Calculations on a surface Ti atom (bonded to 5 N, and to F of the adsorbate; 0.1 Å above the adsorbate-free surface's top heavy atom) beside reacted HF (split into F (on Ti) and H (on Ti)) on bare TiN(100) (coverage 0.86 per nm²) with PBEsol ΔSCF on r²SCAN+rVV10 geometries (remark: its lab check passed, but had no case like this; other products may be lower) yield a core-level Ti 2p3/2 binding-energy shift (relative to the substrate's own line) of 0.81 eV.
With DFT (r2SCAN), we obtain for the fcc Cu(111) / D022 Al3Ti(112) junction (listed from the bottom up, matched at 15:3 surface cells, strained by up to 2.2%, each crystal's close-packed rows turned from the last one's by 11°) (remark: an idealized interface) an interlayer spacing (between the lower Cu and the upper Al3Ti) of 2.17 Å, a shortest Cu-Al distance (between the lower Cu and the upper Al3Ti) of 2.37 Å and a shortest Cu-Ti distance (between the lower Cu and the upper Al3Ti) of 2.44 Å.
With DFT (PBEsol), we obtain for interstitial Si in Ni2Si (Pnma) (remark: the same calculation in r2SCAN missed its lab check on diffusion in compounds; its lowest form is Si on Ni's site plus Ni interstitial) a migration barrier (along c) of 0.95 eV, an activation energy of diffusion, formation plus migration (along c, stoichiometric crystal at 300 °C) of 5.14 eV and a saddle-point energy relative to the unreconstructed defect (along c) of 0.36 eV.
Calculations on cyclo[CH2CH2CH2CH2CH2] adsorbed on Al-terminated RuAl(100) with optB88-vdW//rev-vdW-DF2 (remark: the same calculation in rev-vdW-DF2 missed its lab check) yield an adsorption energy (negative if bound) of -0.48 eV and a formation energy (against CH4(g) and H2(g)) of 2.99 eV.
With hybrid DFT (HSE06), we obtain for the complex formed by the H interstitial and a Mg atom occupying an Al lattice site in theta-Al₂O₃ (lowest-energy structure taken separately for each charge) (remark: not checked against measurements) a lowest principal value of the elastic dipole (positive if it expands the crystal) (charge 0) of 3.0 eV, a middle principal value of the elastic dipole (positive if it expands the crystal) (charge 0) of 9.8 eV and a highest principal value of the elastic dipole (positive if it expands the crystal) (charge 0) of 11.7 eV.
Calculations on the band of the O-H stretch of OH bonded to Si (2 modes per cell) at the reacting site before the step O-H* + Hf(MeCp)2Me(OMe) → O-Hf(MeCp)2(OMe)* + CH4 on OH-terminated α-cristobalite SiO₂(101) with 4.9 single Si-OH groups per nm² (1.6 nm² surface cell) with rev-vdW-DF2 (remark: not checked against measurements) yield an infrared intensity (per cell, field normal to the surface) of 6.0 km/mol.
Calculations on wurtzite Al0.67Sc0.33N with Mg on 8.33% of the cation sites and O on 8.33% of the anion sites (stress-free, one quasi-random Al28Sc16Mg4N44O4 cell) with DFT (r2SCAN) (remark: the same calculation in r2SCAN+rVV10 missed its lab check) yield an electromechanical coupling kt² of 25.9 %.
Calculations on wurtzite Al₀.₆₆₇Mg₀.₁₆₇Ti₀.₁₆₇N, 180° domain wall, (101̄0) wall plane (IDB* boundary (zigzag), random-alloy model with 216 sites, one configuration only) with HSE06 on r²SCAN+rVV10 geometries (remark: not checked against measurements) yield a wall energy of 181 mJ/m² and a mean barrier for the wall to move one step, held flat of 373 mJ/m².
With hybrid DFT (HSE06), we obtain for a Pd atom occupying a Si lattice site in zinc-blende SiGe (ordered alloy, lowest-energy configuration for each charge state) (remark: the same atoms are lower as another defect; the spin is unsure; not checked against measurements) a change in formation energy at a hydrostatic volume change of -1.5% (charge 0) of 2 meV, a change in formation energy at a hydrostatic volume change of +1.5% (charge 0) of -4 meV, a change in formation energy at -2% biaxial strain in the (001) plane in the most favourable orientation (charge 0) of -357 meV, a change in formation energy at +2% biaxial strain in the (001) plane in the most favourable orientation (charge 0) of -171 meV, a change in formation energy at -1% strain under uniaxial stress along [110] in the most favourable orientation (charge 0) of -80 meV and a change in formation energy at +1% strain under uniaxial stress along [110] in the most favourable orientation (charge 0) of -75 meV.
With rev-vdW-DF2//r²SCAN+rVV10, we obtain for the reaction O-H* + MoO2Cl2 → O-MoO2Cl* + HCl at a full inhibitor layer of (dimethylamino)trimethylsilane (bound by SiMe3(NMe2) + H* → SiC3H9* + C2H7N; 2.7 per nm²), less one molecule per cell, on amorphous WO3 with 4.1 OH per nm² (a model of tungsten's native oxide) (1.46 nm² cell) (remark: not checked against measurements; one patch of a glass that a learned potential made) a transition-state energy (relative to the separated reactants) of 0.79 eV, an activation barrier (from the adsorbed state) of 1.39 eV, a shift of the transition-state energy by the inhibitor (inhibited less uninhibited surface, each at its best site) of 0.90 eV, a reaction energy (from the separated reactants to the adsorbed products) of 0.44 eV and a reaction energy (from the separated reactants to the separated products) of 0.74 eV.
Calculations on HCl on Si(111) whose top Si atoms each carry one OH (molecular adsorbate, areal density 0.87 nm⁻²) with CCSD(T)-corrected RPA+rSE//r²SCAN+rVV10 (remark: not checked against measurements; partly dissociated, with a bond stretched by over 18%; an idealized termination) yield an adsorption energy (negative if bound) of -0.36 eV.
With rev-vdW-DF2, we obtain for MgNi2-type TaZn₂ (remark: not checked against measurements) a harmonic enthalpy of formation at 298 K of -0.086 eV/atom.
With ωB97M(2)//PBE0-D3(BJ), we obtain for the gas-phase reaction GaMe3 → GaMe2 + Me (remark: not checked against measurements) a bond dissociation enthalpy at 298 K of 321.5 kJ/mol.
Calculations on O/ML-MoS₂ at 8.6 O per nm² (1.40 nm² supercell) with HSE06//r²SCAN+rVV10 (remark: a rebuilt layer, which a real surface needn't reach) yield a highest occupied level of the slab (relative to vacuum) of -7.35 eV and a lowest unoccupied level of the slab (relative to vacuum) of -6.75 eV.
Calculations on the gas-phase dissociative ionization e⁻ + SnHF2 → SnF2⁺ + H + 2 e⁻ with r²SCAN-D4//ωB97X-D3(BJ) (remark: not checked against measurements) yield a thermochemical threshold energy at 0 K of 11.82 eV.
With DD-r²SCAN, we obtain for Sc on a lattice site in cubic diamond (C) (lowest-energy structure taken separately for each charge) an isotropic principal value of the elastic dipole (positive if it expands the crystal) (charge -1, Fermi level at the valence band top) of 40.3 eV.
With RPBE//r²SCAN+rVV10, we obtain for the reaction HexSH → SH* + C6H13* (HexSH = hexanethiol) on clean Cu(111) (surface cell area 0.88 nm²) (remark: r2SCAN+rVV10 missed its lab check on barriers; crowded by its periodic images) an activation barrier (from the adsorbed state) of 1.07 eV and a transition-state energy (relative to the separated reactants) of 1.44 eV.
Calculations on HNMe2 adsorbed on bare Co(0001) (molecular adsorbate, areal density 1.19 nm⁻²) with r²SCAN+rVV10 yield a net Bader charge on the adsorbate of 0.06 e, a work function change on adsorption of -1.25 eV and a magnitude of the adsorbate's Hirshfeld spin moment of 0.06 μB.
Calculations on a neutral S atom interacting with a second neutral S atom in vacuum (lowest-lying state found, measured from the free-atom dissociation limit) with scalar-relativistic CCSD(T) (remark: not checked against measurements) yield an interaction energy (0.45 Å apart) of 873.1 eV, an interaction energy (0.5 Å apart) of 646.8 eV, an interaction energy (0.6 Å apart) of 380.7 eV, an interaction energy (0.7 Å apart) of 242.1 eV, an interaction energy (0.8 Å apart) of 162.2 eV and an interaction energy (0.9 Å apart) of 108.4 eV.
Calculations on the reaction GeH4(g) → GeH3* + H* (dissociative adsorption; GeH3 goes to the C atom and H to the Si atom) at an atom of a step's edge and the lower terrace's nearest (bare C and bare Si) on otherwise H-passivated 4H-SiC(0001) surface with bilayer-high steps (2.62 nm² supercell) with r²SCAN+rVV10 yield a zero-point correction to the activation barrier (from the adsorbed state) of -0.03 eV, a zero-point correction to the transition-state energy (relative to the separated reactants) of -0.02 eV, a zero-point correction to the adsorption energy before reaction of 0.01 eV and a zero-point correction to the reaction energy (from the separated reactants to the product) of 0.13 eV.
With r²SCAN+rVV10, we obtain for the etch step CCl4(g) → CCl3 (near the surface, with no covalent bond to it) + Cl (on 1 Hf), where the CCl3 is held as a cation (CCl4 breaking its C-Cl bond) on bare m-HfO₂(1̄11) surface (1.31 nm² supercell) (remark: not checked against measurements) an adsorption energy before reaction (negative if bound) of -0.85 eV and a reaction energy (from the separated reactants to the product) of 0.03 eV.
With ωB97M-V//ωB97X-D3(BJ), we obtain for gaseous Si2Cl6 (name: hexachlorodisilane (HCDS)) a Cl 3p share of the orbital emptied by vertical ionization of 68 %, a Si 3p share of the orbital emptied by vertical ionization of 17 %, a Si 3s share of the orbital emptied by vertical ionization of 8 %, a share of the orbital emptied by vertical ionization that lies outside the free atoms' occupied shells of 6 % and a root-mean-square radius of the orbital emptied by vertical ionization of 2.4 Å.
With r²SCAN-D4//ωB97X-D3(BJ), we obtain for the oxo-transfer reaction MoOCl₄ + CO → MoCl₄ + CO₂ in the gas phase (remark: the same calculation in ωB97M-V missed its lab check on activation energies; a far lower saddle may exist) an activation enthalpy at 298 K (from separated reactants, singlet path) of 121.5 kJ/mol.
Calculations on Y substituting for Te in free-standing monolayer 2H-MoTe₂ with r²SCAN+rVV10 (remark: such values missed their lab check) yield a transition level above valence band (+1/0) of 0.22 eV, a transition level below conduction band (+1/0) of 0.95 eV, a transition level relative to the vacuum level (+1/0) of -4.85 eV, a transition level above valence band (0/-1) of 0.95 eV, a transition level below conduction band (0/-1) of 0.23 eV and a transition level relative to the vacuum level (0/-1) of -4.13 eV.
Calculations on wurtzite Al₀.₇₅Sc₀.₂₅N with Zn on 2.08% of the cation sites and O on 2.08% of the anion sites (zero stress, one Al₃₅Sc₁₂ZnN₄₇O SQS supercell, best unconstrained minimum-energy path found for switching 48 f.u.) with DFT (r2SCAN) (remark: not checked against measurements) yield a switching barrier of 76.0 meV per formula unit.
With transition-state theory on r²SCAN+rVV10, we obtain for Ir_1 on Ta(110) (remark: this method missed its lab check on barriers) a rate per path of hopping in the easiest direction (25 °C) of 0.050 s⁻¹, a rate per path of hopping in the easiest direction (100 °C) of 24 s⁻¹, a rate per path of hopping in the easiest direction (250 °C) of 28000 s⁻¹ and a rate per path of hopping in the easiest direction (400 °C) of 1.4e+06 s⁻¹.
With DFT (r2SCAN), we obtain for Te-substituted Pca2₁ HfO₂, 6.25% of cation sites (zero stress, single Hf₃₀Te₂O₆₄ SQS, homogeneous polarization switching via the tetragonal phase) (remark: the same calculation in r2SCAN+rVV10 missed its lab check; the tetragonal structure is distorted; real films switch at far lower fields) an intrinsic coercive field from the path's steepest slope (forward) of 22.2 MV/cm and an intrinsic coercive field from the path's steepest slope (backward) of 22.5 MV/cm.
With r²SCAN-D4//ωB97X-D3(BJ), we obtain for the gas-phase reaction e + TeO₂Cl → TeOCl + O⁺ + 2e (remark: not checked against measurements) a thermochemical threshold energy at 0 K of 16.23 eV.
With B2GP-PLYP-D3(BJ)//ωB97X-D3(BJ), we obtain for the gas-phase dissociative electron attachment e⁻ + BH2(OiPr) → BH(OiPr)⁻ + H (remark: not checked against measurements) a thermochemical threshold energy at 0 K of 4.37 eV.
With DFT (r2SCAN), we obtain for an O atom (bonded to 2 In and 1 Ga; 3.99 Å from the defect) at interstitial H (charge -1; as H on metal; nearest metals Ga at 1.5 Å, Ga at 2.5 Å, Ga at 2.6 Å, Zn at 3.2 Å and Ga at 3.4 Å) in low-density amorphous InGaZnO₄ (5.53 g/cm³) (remark: not checked against measurements; a learned potential made the glass; usually not the lowest form at this charge; includes a lasting rearrangement of the glass; without the cell's charged background, about 0.2 eV higher per unit of positive charge; with the core hole its sign may differ) an initial-state O 1s binding-energy shift (relative to its element's mean in the defect-free film) of -0.06 eV and an initial-state O 1s binding-energy shift (relative to the same atom without the defect) of -0.39 eV.
With scalar-relativistic r²SCAN, we obtain for the Co + Ta system (two neutral atoms in free space) (energetically most favorable electronic state identified) a highest occupied orbital energy (0.3 Å apart) of -4.47 eV, a highest occupied orbital energy (0.35 Å apart) of -6.24 eV, a highest occupied orbital energy (0.4 Å apart) of -6.04 eV, a highest occupied orbital energy (0.45 Å apart) of -5.11 eV, a highest occupied orbital energy (0.5 Å apart) of -4.59 eV and a highest occupied orbital energy (0.6 Å apart) of -3.88 eV.
With hybrid DFT (HSE06), we obtain for a vacancy of B next to a vacancy of N in BN (F-43m) (charge +2, spin 1, about C3v symmetry, nucleus: N with 4 B at 1.56 to 1.58 Å, 2.47 Å from the atom with the most spin, mean of 6 alike) a net p spin on the atom (in its PAW sphere) of 0.027 electrons.